DFT results

crystal & symmetry & case & functional & remark & result \\
\hline
Sr$_2$MgIrO$_6$ & Fm$\bar{3}$m & -2.4% biaxial strain in the (001) plane & DFT-PBE & not the ground state; doubtful & elastic strain energy 12.30 meV atom⁻¹ \\
IrPtCu$_9$Al & Imm2 & -1.5% biaxial strain in the (001) plane & MACE-MPA-0 (machine-learned potential) & - & elastic strain energy 1.983 meV atom⁻¹; mean in-plane stress σ$_∥$ (positive = tensile) -1.787 GPa \\